Calculations on the band of the Si-O stretch of OH bonded to Si (mixed with the bend of OH bonded to Si; motion of the slab's own bonds; 6 modes per cell) at the reacting site before the step O-H* + SiMe3(NEt2) → O-SiMe2(NEt2)* + CH4 on α-cristobalite SiO₂(101) surface with 4.9 single silanol groups per nm² (1.6 nm² cell) with rev-vdW-DF2 (remark: not checked against measurements) yield an infrared intensity (per cell, field normal to the surface) of 400 km/mol.